Simulation summary

According to DFT (r2SCAN), CaCu3Si2 [C2/m] has a plasma frequency of 4.73 eV, a root mean square (RMS) electron velocity on the Fermi surface of 5.77 ×10⁵ m/s, a resistivity–mean free path product (ρλ) of 13.4 ×10⁻¹⁶ Ω m², an ω_p,min of 3.66 eV, a maximum plasma frequency of 6.00 eV and a ρλ along the most favorable axis of 8.75 ×10⁻¹⁶ Ω m².
At the r2SCAN+U level, Li4CoFe3(PO4)4 [Pm] shows a conduction-band effective mass of 42.00 m0.
At the r2SCAN+U level, V4O5F7 [P21] shows a V 3d orbital occupancy per atom of 2.8, an occupied V 3d band center relative to the valence band maximum of -3.89 eV, an O 2p orbital occupancy per atom of 4.6, an occupied O 2p band center relative to the valence band maximum of -3.64 eV, a F 2p orbital occupancy per atom of 5.6 and an occupied F 2p band center relative to the valence band maximum of -4.67 eV.
According to DFT (r2SCAN), Ba2TlIn [Amm2] has an electric field gradient (EFG) V_zz at thallium nuclei of 6.84 ×10²¹ V/m², a Tl quadrupolar asymmetry parameter η_Q of 0.64, an electric field gradient (EFG) V_zz at indium nuclei of 3.79 ×10²¹ V/m², an In quadrupolar asymmetry parameter η_Q of 0.76, a magnitude of the In quadrupole coupling constant of 70.7 MHz and a highest-frequency In NQR line of 11.2 MHz.